Calculated properties

(101) surface of α-cristobalite SiO2 with a single-silanol density of 4.9 nm⁻², Si atom (in C3H9ClSbSeSi; bonded to 3 C and Se) of the adsorbed product of the step O-SbCl2* + Se(SiMe3)2 → O-SbCl(Se(SiMe3))* + SiMe3Cl (earlier: SbCl3 binds at O-H and loses Cl as HCl), surface coverage 0.61 nm⁻²; r2SCAN+rVV10 (remark: the product may have lower forms); shortest bond length Si-C 1.86 Å; longest bond length Si-C 1.87 Å; bond length Si-Se 2.33 Å; height above the adsorbate-free surface's top heavy atom 2.4 Å
Ni2Si (space group #62), Si-site Ga, rich limits from the elemental reference phases or the onset of spontaneous vacancy formation, neglecting secondary compound phases; RPBE on r2SCAN geometries (remark: not checked against measurements); solution energy (Ni-rich, Ga from bulk Ga) -1.08 eV; solution energy (Si-rich, Ga from bulk Ga) 0.46 eV
a-Al2O3/a-SiO2 stack, added F atom (bonded to 1 Si at 1.70 Å and 1 Al at 1.82 Å with an angle of 112°; 0.6 Å into the amorphous Al2O3 from the interface) at an O vacancy with added 2 F (charge 0; 0.2 Å into the amorphous Al2O3 from the interface) in a stack; PBEsol ΔSCF on HSE06 geometries (remark: atoms' shifts narrowly missed their lab check; one small model of the interface); core-level F 1s binding energy (from the valence band maximum of amorphous Al2O3, calibrated to one measured line) 686.52 eV
amorphous indium gallium zinc oxide with an atomic ratio of In:Ga:Zn = 4:1:1, Ga atom (bonded to 4 O; 3.28 Å from the defect) at interstitial H (charge -1; as a hydroxyl; nearest metals In at 2.6 Å, In at 2.7 Å, In at 2.8 Å, Zn at 3.2 Å and In at 3.2 Å); HSE06 on r2SCAN geometries (remark: such values missed their lab check; a learned potential made the glass; it may ionize in a larger cell; metals trap two of the electrons, and in HSE06 such forms are almost never as stable as charge +1); quadrupole coupling C_Q of ⁷¹Ga -14.9 MHz
Ru (space group P63/mmc), Ta-O pair (Ta on Ru's site and interstitial O), 96-site supercell, 2.76 Å apart, sharing 3 host neighbours, O beside 4 Ru; r2SCAN (remark: not checked against measurements; may not be converged with the k-mesh); binding energy (positive if they attract) -0.034 eV
the gas-phase protolysis Ta(N(CH3)2)5 + H2O2 → Ta(N(CH3)2)4(OOH) + HN(CH3)2; transition-state theory with Eckart tunneling on r2SCAN-D4//ωB97X-D3(BJ) (remark: the same calculation in ωB97M-V missed its lab check on rates; part of the path wasn't followed, so the barrier may be higher; overstated, as the saddle lies below the reactants); log10 of the rate constant in cm³ molecule⁻¹ s⁻¹ (100 °C, high-pressure limit) -9.6; log10 of the rate constant in cm³ molecule⁻¹ s⁻¹ (200 °C, high-pressure limit) -10.5; log10 of the rate constant in cm³ molecule⁻¹ s⁻¹ (300 °C, high-pressure limit) -11.2; log10 of the rate constant in cm³ molecule⁻¹ s⁻¹ (400 °C, high-pressure limit) -11.8
amorphous Ga-Zn-O with Ga:Zn = 1:2, O atom (neighbours Ga at 1.86 Å (which has 4 O), Ga at 1.91 Å (3 O), Zn at 1.99 Å (4 O); 2.02 Å from the defect) at an O vacancy (charge 0; the missing O was bonded to 1 Ga and 3 Zn; nearest metals Ga at 1.4 Å, Zn at 2.0 Å, Zn at 2.4 Å, Zn at 2.5 Å and Ga at 3.4 Å); r2SCAN (remark: such values missed their lab check; a learned potential made the glass; includes a lasting rearrangement of the glass); quadrupole coupling C_Q of ¹⁷O 3.11 MHz; field-gradient asymmetry η 0.40
CuAl2 (space group #140), Co randomly substituted for Cu, concentration 36% on the copper sublattice, 11.9 per 100 sites overall, frozen ions, orientationally averaged; r2SCAN + Kubo-Greenwood on PBEsol geometries; residual resistivity 22.9 μΩ cm; residual resistivity per defect concentration 1.9 μΩ cm per % of sites
adsorbed cyclo[CCHCHCHCHCHCHCH] on η2-phase CuAl(001) with Al/Cu termination (lattice axes ordered b < c < a); rev-vdW-DF2 (remark: this method missed its lab check); formation energy (against CH4(g) and H2(g)) 8.96 eV
Mo(110) (clean), gain peak (mostly the umbrella of CH3 bonded to three Mo) in the infrared difference spectrum (after less before, reacting groups only, field normal to the surface, 20 cm-1 line width) of the step NMe2* → NMe* + CH3* (earlier: NMe2 is adsorbed alone), lateral cell size 1.1 nm²; r2SCAN+rVV10 (remark: not checked against measurements; the product may have lower forms); infrared intensity gained (per cell, as that of one line of the same height) 17 km/mol
MgZnO2 (space group #26), O-site Si, ordered alloy, Wyckoff position 2a, neighbors: 2 Mg + 2 Zn, mean distance 1.98 Å; HSE06 (remark: an unsure finite-size correction; a charge may not be stable; the host's gap may be too narrow); transition level above valence band (+6/+5) 1.08 eV; transition level below conduction band (+6/+5) 2.79 eV
amorphous In-Ga-O with In:Ga = 2:1, In atom (bonded to 6 O at 2.08 to 2.41 Å), non-defective cell, melt-quench realization 3; LAK on r2SCAN geometries (remark: such values missed their lab check, which had only other elements; a learned potential made the glass); quadrupole coupling C_Q of ¹¹⁵In 310 MHz
Bi-substituted CaTiO3 perovskite (2 Bi replacing Ca, 1 Ca vacancy, 8-f.u. cell), Pm-symmetry configuration, lowest in energy of those found, stress σ = 0, pseudocubic directions with c ≥ b ≥ a; PBEsol on r2SCAN+rVV10 geometries (remark: not checked against measurements); mean Born effective charge of Ti along a 6.87 e; mean Born effective charge of Ti along b 6.60 e; mean Born effective charge of Ti along c 6.55 e; mean Born effective charge of O along a -3.19 e; mean Born effective charge of O along b -3.10 e; mean Born effective charge of O along c -3.16 e
WSi2 (space group #139), V_Si–Cl complex, chlorine with 5 W and 5 Si in its coordination shell; r2SCAN (remark: not checked against measurements); binding energy of interstitial Cl to the vacancy (positive if they attract, without zero-point energy) 6.66 eV; binding energy of interstitial Cl to the vacancy (positive if they attract, with zero-point energy) 6.69 eV
Al monomer on W(211); r2SCAN+rVV10 (remark: this method missed its lab check on barriers; the program warned about an electronic state; the slab's magnetism may be an artefact); hopping diffusion barrier in the easiest direction 0.490 eV; hopping diffusion barrier in the second easiest direction 1.806 eV; barrier for exchange with a surface atom 2.408 eV
the aqueous cleavage of the Si-Si bond of SiH3-SiH3 (a cluster model of silicon) by F⁻, 2 further explicit waters, etchant at 1 mol/L, associative path; PBE0-D3(BJ)/SMD//B3LYP-D4 (remark: this method missed its lab check); Gibbs energy of the product complex relative to the separated reactants (25 °C) -26.4 kJ/mol
gaseous MgCl(OMe), name: chloro(methoxo)magnesium; binary-encounter-Bethe (BEB) theory on G0W0 levels//ωB97X-D3(BJ) (remark: not checked against measurements); total electron-impact ionization cross section at 100 eV 10.7 Å²; total electron-impact ionization cross section at 200 eV 8.34 Å²; total electron-impact ionization cross section at 500 eV 4.84 Å²; total electron-impact ionization cross section at 1000 eV 2.92 Å²
hexagonal La2O3 (space group P-3m1), N on O's site next to a vacancy of O, charge 0, spin 1/2, on the O site with 6 La at a mean 2.73 Å and the O site with 4 La at a mean 2.39 Å, about Cs symmetry, nucleus: La with 6 O at 2.36 to 2.85 Å and 1 N at 2.41 Å, 5.49 Å from the atom with the most spin; HSE06; net spin on the atom (in its Voronoi cell) 0.001 electrons; net d spin on the atom (in its PAW sphere) 0.001 electrons
amorphous indium gallium zinc oxide with an atomic ratio of In:Ga:Zn = 1:2:1, O atom (bonded to 1 In and 2 Ga; 3.25 Å from the defect) at an O vacancy holding two H (charge +2; as one H on metal and a hydroxyl; the missing O was bonded to 2 Ga and 1 Zn; nearest metals Ga at 1.7 Å, Zn at 2.1 Å, Ga at 2.9 Å, Ga at 3.1 Å and Zn at 3.3 Å); r2SCAN (remark: not checked against measurements; a learned potential made the glass; includes a lasting rearrangement of the glass; without the cell's charged background, about 0.2 eV higher per unit of positive charge; with the core hole its sign may differ); initial-state O 1s binding-energy shift (relative to its element's mean in the defect-free film) 0.08 eV; initial-state O 1s binding-energy shift (relative to the same atom without the defect) 0.16 eV
zinc-blende GaSb (space group F-43m), Sn on Sb's site, charge -1, no free-carrier scattering; PBEsol (partly with r2SCAN force constants) + T-matrix and Boltzmann transport (remark: the same calculation in r2SCAN missed its lab check on dopants that give free carriers; the defect's scattering is probably a little low; the host's gap nearly or wholly closes in this functional); threshold defect concentration (lowering the lattice thermal conductivity at 300 K by 10%) 6.9e+19 cm⁻³
amorphous In-Zn-O with In:Zn = 1:2, O atom (bonded to 1 In and 3 Zn; 2.68 Å from the defect) at an O vacancy holding one H (charge -1; as H on metal; the missing O was bonded to 2 In and 2 Zn; nearest metals Zn at 1.9 Å, In at 1.9 Å, Zn at 2.4 Å, In at 2.6 Å and Zn at 3.0 Å); r2SCAN (remark: not checked against measurements; a learned potential made the glass; it may ionize in a larger cell; metals trap two of the electrons, and in HSE06 such forms are almost never as stable as charge +1; without the cell's charged background, about 0.2 eV higher per unit of positive charge; with the core hole its sign may differ); initial-state O 1s binding-energy shift (relative to its element's mean in the defect-free film) -0.06 eV; initial-state O 1s binding-energy shift (relative to the same atom without the defect) -0.04 eV
Rh (space group Fm-3m), randomly placed Ag atoms on Rh sites, 2.9 per 100 lattice sites, atoms at rest, averaged over directions; r2SCAN + Kubo-Greenwood on PBEsol geometries; residual resistivity 6.7 μΩ cm; residual resistivity per defect concentration 2.3 μΩ cm per % of sites
Fd-3m germanium host with oxygen impurities at 3.12% occupancy of the Ge site (1.4×10²¹ cm⁻³), periodic array of neutral dopants, at the undoped r2SCAN lattice, second-lowest competing form, site symmetry -43m; r2SCAN (remark: not checked against measurements); energy relative to the preferred form with site symmetry mm2 0.34 eV; mean nearest-neighbor distance of O 2.230 Å; displacement of O from the lattice site 0.00 Å
TiSi (space group #62), Ru in an interstitial position; r2SCAN; Bader charge of Ru -1.49 e; magnetic moment of Ru 0 μB; relaxation volume 22.8 Å³; shortest Ru-Si distance 2.32 Å; shortest Ru-Ti distance 2.35 Å